{"formula": "F-bearing a-HfO2 in a rearranged geometry after 1:2 exchange of O for F at 5.0 O sites/nm²", "case": "1.20 nm^2 surface supercell", "xc": "r²SCAN+rVV10", "remark": "a rebuilt layer, which a real surface needn't reach; one patch of a glass that a learned potential made", "shift of the vacuum level from the unmodified surface (against the potential deep in the slab) [eV]": 0.75}
{"formula": "amorphous SiO2 after drying, with 1.4 free OH/nm² and exposed, strained Si centers", "case": "surface Si atom (bonded to 3 O, and to O of the adsorbate; 1.0 Å below the adsorbate-free surface's top heavy atom) beside reacted EtCOOH (split into C3H5O2 (on Si) and H (on O)), coverage = 0.69/nm2", "xc": "HSE06 ΔSCF on r²SCAN+rVV10 geometries", "remark": "its lab check passed, but had no case like this; one small patch, and a learned potential made the glass; the surface is metastable, as it has a lower form; other products may be lower", "core-level Si 2p3/2 binding energy (from the vacuum level of the adsorbate-free surface, calibrated to one measured line) [eV]": 109.61, "core-level Si 2p3/2 binding-energy shift (relative to the substrate's own line) [eV]": 0.76}
{"formula": "adsorbate-free Ru(0001)", "case": "Cl atom (bonded to 3 Ru of the surface) of reacted HfCp2Cl2 (split into C10H10ClHf (on Ru) and Cl (on Ru)), coverage = 0.99/nm2", "xc": "r²SCAN ΔSCF on r²SCAN+rVV10 geometries", "remark": "its lab check passed, but had no case like this; other products may be lower", "core-level Cl 2p3/2 binding energy (from the Fermi level, calibrated to one measured line) [eV]": 198.98}
{"formula": "hydroxylated anatase TiO2(001), with 4.7 terminal OH per nm², after replacing 4.7 OH per nm² by Br", "case": "1.28 nm² cell", "xc": "r²SCAN+rVV10", "remark": "from a provisional projection", "mean ICOHP of the intact back bonds to O before the modification (surface Ti bonded to 1 Br of the added atoms) [eV]": -4.52, "mean ICOHP of the intact back bonds to O after the modification (surface Ti bonded to 1 Br of the added atoms) [eV]": -4.57}